{"formula": "Ti2Cu3Si", "sg": "P63/mmc", "case": "(10-10) surface, 12.6 Å film", "xc": "DFT-HSE06", "remark": "doubtful", "work function Φ [eV]": 3.8}
{"formula": "BaEu2NiO5", "sg": "Immm", "case": "Rb substituting for Ba, 1 in 4", "xc": "DFT-PBEsol", "substitutional energy [eV]": 2.7}
{"formula": "TiFeIrGa intermetallic", "sg": "F-43m, #216", "xc": "vdW-DF2", "mean density of states in a window of roughly ±0.2 eV centred on EF [states/eV per atom]": 0.162, "average vF [10⁵ m/s]": 1.853}
{"formula": "InAl3AsSb3", "sg": "Pm, #6", "xc": "DFT-HSE06", "theoretical bandgap [eV]": 0.8}
{"formula": "Ag2SnSbTe4", "sg": "P2/m", "case": "Mn substituting for Sb, 1 in 4", "xc": "DFT-PBEsol", "mean density of states in a window of roughly ±0.4 eV centred on EF [states/eV per atom]": 0.359, "spin polarization near EF [%]": 12.37, "cell spin magnetic moment [μ_B]": 3.817, "largest single-site spin moment (m_max) [μ_B]": 3.942}
{"formula": "Sc2PdAu intermetallic", "sg": "P4/mmm, #123", "case": "Zr_Sc defect, site fraction 1/16", "xc": "DFT-PBEsol", "substitutional energy [eV]": 0.7}
{"formula": "Be2Sn2PAs3", "sg": "C2, #5", "case": "Si_P defect, site fraction 1/6", "xc": "DFT-HSE06", "theoretical largest energy gap near the Fermi level [eV]": 1.232, "theoretical HOMO-LUMO gap [eV]": 0.000}
{"formula": "copper tin gallium oxide CuSn2GaO4", "sg": "C2/m, #12", "case": "(100) slab, 16.9 Å slab", "xc": "mBEEF", "theoretical smallest direct gap [eV]": 1.579}
{"formula": "Au2Al", "sg": "Fmmm", "xc": "DFT-HSE06", "mean density of states in a window of roughly ±0.4 eV centred on EF [states/eV per atom]": 0.200}
{"formula": "InSn2 intermetallic", "sg": "I4/mmm, #139", "case": "(001) slab, 7.4 Å slab", "xc": "DFT-r2SCAN", "theoretical bandgap [eV]": 0.0}
{"formula": "WCo2Ni intermetallic", "sg": "I-4m2, #119", "case": "Co_W (q = 0) defect, 36-atom cell, chemical potentials of the pure elements", "xc": "DFT-PBEsol", "E_f [eV]": 0.8}
{"formula": "sodium actinium lead sulfide NaAcPb2S4", "sg": "I4/mmm, #139", "case": "(100) slab, 11.8 Å slab", "xc": "HSEsol", "remark": "doubtful: it includes the strain energy of another functional's geometry", "surface energy σ [J m⁻²]": 0.3}
{"formula": "Mg5Rh4Ga2 intermetallic", "sg": "P-1, #2", "case": "(001) slab, 14.9 Å slab", "xc": "r2SCAN+D3(BJ)-ATM+SOC", "remark": "doubtful: it includes the strain energy of another functional's geometry", "surface energy σ [J m⁻²]": 1.9}
{"formula": "Ti6CSb", "sg": "R-3, #148", "case": "Sn_Sb defect, site fraction 1/4", "xc": "DFT-HSE06", "mean density of states in a window of roughly ±0.4 eV centred on EF [states/eV per atom]": 0.420}
{"formula": "Ca2Ir4ZnGe3", "sg": "P-4m2", "case": "neutral Ir vacancy (site 3 of 3), 30-atom cell, from the pure elements", "xc": "BEEF-vdW", "remark": "doubtful: it includes the strain energy of another functional's geometry", "E_f [eV]": 0.6}
{"formula": "TaRuCu intermetallic", "sg": "I4mm, #107", "xc": "DFT (LDA)", "mean density of states in a window of roughly ±0.4 eV centred on EF [states/eV per atom]": 0.634}
{"formula": "hafnium titanium molybdenum nitride HfTiMo2N2", "sg": "Pm, #6", "case": "Mo_Ti (q = 0) defect, 24-atom cell, chemical potentials of the pure elements", "xc": "DFT-PBEsol", "E_f [eV]": 1.9}
{"formula": "magnesium scandium oxide Mg3Sc9O2", "sg": "P-3m1, #164", "case": "Zn_Mg defect (site 1 of 2), site fraction 1/6", "xc": "r2SCAN+rVV10", "substitutional energy [eV]": -0.7}
{"formula": "RhNi4Al5 intermetallic", "sg": "P4/mmm, #123", "case": "(110) slab, 6.1 Å slab", "xc": "DFT-PBEsol", "surface energy σ [J m⁻²]": 1.8}
{"formula": "strontium silver telluride SrAg2Te2", "sg": "P-3m1, #164", "case": "(10-11) slab, 3.5 Å slab", "xc": "DFT (LDA)", "EA [eV]": 3.4}
{"formula": "HfRuCo2B", "sg": "P2/m", "case": "C substituting for B, 1 in 6", "xc": "PBEsol+DMFT", "largest screened d-shell local moment in the paramagnetic phase [μ_B]": 0.287, "maximum instantaneous local moment of a d shell [μ_B]": 1.471}
{"formula": "indium gallium aluminum nitride In4GaAl2N7", "sg": "Cm, #8", "case": "V_In (q = 0) defect (site 4 of 4), 28-atom cell, chemical potentials of the pure elements", "xc": "DFT-PBEsol", "E_f [eV]": 6.1}
{"formula": "calcium platinum oxide CaPt2O4", "sg": "P42/mmc, #131", "case": "V_Pt (q = 0) defect, 28-atom cell, chemical potentials of the pure elements", "xc": "MACE-MPA-0 (machine-learned potential)", "E_f [eV]": 2.9}
{"formula": "YCu2BiO2Se2", "sg": "P4mm, #99", "case": "S_Se defect (site 1 of 2), site fraction 1/8", "xc": "r2SCAN+D3(BJ)", "substitutional energy [eV]": -0.3}